trigonal Ag₄CuIn [P3m1], neutral In vacancy, 24 atoms per supercell by DFT (LDA) → density of states within about 0.4 eV of the Fermi energy 0.311 states/eV per atom
Pt4AgPdGe2 [Cm] by HISS+SOC → density of states within about 0.4 eV of the Fermi energy 0.258 states/eV per atom
orthorhombic CaLaAgSi₃ [Fmmm], Ge-for-Si substitution (site 1 of 2), 1 out of 12 by BEEF-vdW → density of states within about 0.4 eV of the Fermi energy 0.390 states/eV per atom
orthorhombic CuCo₂Sn₂ [Pmma], Al-for-Sn substitution (6-fold site), 25% Al-doped by DFT-HSE06 → density of states within about 0.4 eV of the Fermi energy 0.234 states/eV per atom, near-EF spin polarization 4.26 %, total spin magnetic moment of the cell 4.594 μB, largest atomic spin magnetic moment 1.583 μB
triclinic NbSn₂PtTe₂Se₆ [P1̄] by SCAN → density of states within about 0.4 eV of the Fermi energy 0.363 states/eV per atom
orthorhombic MnAu₁₄Ge [Amm2] by HISS → density of states within about 0.4 eV of the Fermi energy 0.271 states/eV per atom, near-EF spin polarization -0.92 %, largest atomic spin magnetic moment 4.588 μB
HfNiSi2 [P4/nmm], Fe substituting for Ni, 1 in 8 by r²SCAN+rVV10 → density of states within about 0.4 eV of the Fermi energy 0.532 states/eV per atom
tetragonal ZrRhCuSi₂ [I4̄m2] by r²SCAN+D3(BJ)-ATM+SOC → density of states within about 0.4 eV of the Fermi energy 0.451 states/eV per atom
tetragonal MgLa₂Au₃Ga₄ [P4̄m2], neutral La vacancy, 30 atoms per supercell by DFT-r2SCAN → density of states within about 0.4 eV of the Fermi energy 0.491 states/eV per atom
TiAl3-type Pd3In [I4/mmm], Be substituting for Pd (site 2 of 2), 1 in 24 by DFT-r2SCAN → density of states within about 0.4 eV of the Fermi energy 0.378 states/eV per atom
LaPt2Zn3 [P6/mmm] by HISS → density of states within about 0.4 eV of the Fermi energy 0.346 states/eV per atom
RhPdGa [I4mm], neutral Rh-on-Ga antisite, 27-atom cell by DFT (LDA) → density of states within about 0.4 eV of the Fermi energy 0.841 states/eV per atom
hexagonal Au₄CuSn₃ [P6̄m2], neutral antisite Cu on the Sn sublattice (site 1 of 2), 32 atoms per supercell by DFT-PBEsol → density of states within about 0.4 eV of the Fermi energy 0.404 states/eV per atom
MoSi2-type Au₂Al [I4/mmm] by HSE12s → density of states within about 0.4 eV of the Fermi energy 0.208 states/eV per atom
Mg5Zn4Al4 [I4/m] by SOGGA → density of states within about 0.4 eV of the Fermi energy 0.375 states/eV per atom
Y2Pd4CuGa3 [P-4m2], neutral Cu-on-Ga antisite (5-fold site), 40-atom cell by rev-vdW-DF2 → density of states within about 0.4 eV of the Fermi energy 0.514 states/eV per atom